DFT results

With r2SCAN+rVV10, we obtain for a substrate-free HfO2 film with a thickness of 8 cation layers, cut parallel to the (001) plane of the polar Pca21 crystal (polar c axis, in-plane lattice parameters relaxed, as-cut surface areas, clean surfaces, faces labeled by the as-cut polarization) (remark: not checked against measurements; the film left that phase as it relaxed, and what it became depends on the search) a mean nearest-neighbor cation–anion distance in cation layer 1 from the polarization's positive face of 2.048 Å, a mean nearest-neighbor cation–anion distance in cation layer 2 from the polarization's positive face of 2.108 Å, a mean nearest-neighbor cation–anion distance in cation layer 3 from the polarization's positive face of 2.112 Å, a mean nearest-neighbor cation–anion distance in cation layer 4 from the polarization's positive face of 2.115 Å, a mean nearest-neighbor cation–anion distance in cation layer 5 from the polarization's positive face of 2.115 Å and a mean nearest-neighbor cation–anion distance in cation layer 6 from the polarization's positive face of 2.112 Å.
Calculations on a T-phase (P42/nmc) ZrO2 (100) film with 8 layers of metal ions and vacuum on both sides (3 adsorbed H2O per face per 37 Å² surface unit cell, indices based on a 3.6 × 3.6 × 5.2 Å unit cell) with r2SCAN+rVV10 (remark: not checked against measurements) yield a mean cation–anion bond length in cation layer 1 (numbered from the surface, average of the two faces) of 2.125 Å, a mean cation–anion bond length in cation layer 2 (numbered from the surface, average of the two faces) of 2.170 Å, a mean cation–anion bond length in cation layer 3 (numbered from the surface, average of the two faces) of 2.154 Å and a mean cation–anion bond length in cation layer 4 (numbered from the surface, average of the two faces) of 2.158 Å.
Calculations on an unsupported (100) nanosheet comprising 4 cationic layers of orthorhombic Pbcn-Hf0.5Zr0.5O2 (Miller indices referred to a 4.9 × 5.7 × 5.2 Å cell, alternating Hf and Zr planes, clean surface) with r2SCAN+rVV10 (remark: not checked against measurements) yield a mean cation–anion bond length in cation layer 1 (numbered from the surface, average of the two faces) of 2.018 Å and a mean cation–anion bond length in cation layer 2 (numbered from the surface, average of the two faces) of 2.090 Å.